First-principles data

r²SCAN predicts that trigonal silver magnesium rhodium fluoride (AgMgRhF6) in No. 163 has an electronic permittivity of 2.82, an ionic permittivity of 2.66, a refractive index of 1.68, a birefringence of 0.017, a reflectance below the gap of 0.064 and an electronic polarisability of 11.2 Å³ per formula unit.